Simulation summary

At the PBE level, MoReS2Se2 (space group P3m1, #156) shows a density of states within about 0.2 eV of the Fermi energy of 0.486 states/eV per atom.

According to optB86b-vdW, TiHf2C3 (space group I4/mmm, #139) has a density of states within about 0.2 eV of the Fermi energy of 0.139 states/eV per atom.

At the LDA level, δ-tungsten mononitride (-0.75% [11-20] uniaxial strain) shows a density of states within about 0.2 eV of the Fermi energy of 0.517 states/eV per atom and a Fermi velocity averaged over the Fermi surface of 7.037 10⁵ m/s.

At the r2SCAN level, Hf3TiN4 (space group Pmm2) (-0.75% uniaxial strain along [001]) (remark: doubtful) shows a density of states within about 0.2 eV of the Fermi energy of 0.280 states/eV per atom.

At the PBE level, AlTiCe2O6 (space group P4/mmm, #123) shows a density of states within about 0.2 eV of the Fermi energy of 1.242 states/eV per atom, a spin polarization P close to the Fermi level of 99.01 % and a highest spin magnetic moment among all atomic sites of 1.134 μ_B.

At the SCAN level, MgCAg3 (space group Pm-3m, #221) shows a density of states within about 0.2 eV of the Fermi energy of 0.169 states/eV per atom.

According to r2SCAN, PbGeBiAs (space group R3m, #160) has a density of states within about 0.2 eV of the Fermi energy of 0.329 states/eV per atom and a Fermi velocity averaged over the Fermi surface of 10.39 10⁵ m/s.

According to PBEsol, CsCl-type RuSc (+0.75% biaxial strain parallel to (001)) has a density of states within about 0.2 eV of the Fermi energy of 0.936 states/eV per atom, a Fermi velocity averaged over the Fermi surface of 5.085 10⁵ m/s, an E(ε) − E(0) of 1.524 meV per atom and an average in-plane stress (tensile positive) of 2.153 GPa.

At the PBE level, Zr4CN3 (space group Cmmm, #65) shows a density of states within about 0.2 eV of the Fermi energy of 0.282 states/eV per atom.

At the PBEsol+D3(BJ) level, InLaN2 (space group P4/mmm, #123) shows a density of states within about 0.2 eV of the Fermi energy of 0.322 states/eV per atom and a Fermi velocity averaged over the Fermi surface of 3.100 10⁵ m/s.

At the PBEsol level, NbHfCSi (space group R3m, #160) (lattice parameters set to TiNbCSi values) shows a density of states within about 0.2 eV of the Fermi energy of 0.533 states/eV per atom and a Fermi velocity averaged over the Fermi surface of 4.450 10⁵ m/s.

At the PBEsol level, ordered Ga0.5Al0.5 (space group R-3m, #166) ([1-100], [0001] shear strain component = +4.5%) shows a density of states within about 0.2 eV of the Fermi energy of 0.412 states/eV per atom, a Fermi velocity averaged over the Fermi surface of 14.12 10⁵ m/s, an E(ε) − E(0) of 0.234 meV per atom and a shear stress of 0.169 GPa.

At the r2SCAN level, NiFeB2 (space group Amm2, #38) shows a density of states within about 0.2 eV of the Fermi energy of 0.279 states/eV per atom, a Fermi velocity averaged over the Fermi surface of 4.318 10⁵ m/s, a spin polarization P close to the Fermi level of 8.70 % and a highest spin magnetic moment among all atomic sites of 1.644 μ_B.

At the PBE level, Al2NiCo (space group P4/mmm, #123) (-1.2% biaxial strain parallel to (100)) shows a density of states within about 0.2 eV of the Fermi energy of 0.597 states/eV per atom and a Fermi velocity averaged over the Fermi surface of 3.663 10⁵ m/s.

According to BLYP, rhodium dioxide (RhO2) (space group Fm-3m, #225) has a density of states within about 0.2 eV of the Fermi energy of 0.481 states/eV per atom, a Fermi velocity averaged over the Fermi surface of 4.445 10⁵ m/s and an energy relative to the rutile phase of 312.8 meV per atom.

At the r²SCAN+rVV10 level, V3Sb2 (space group R-3m, #166) shows a density of states within about 0.2 eV of the Fermi energy of 0.799 states/eV per atom.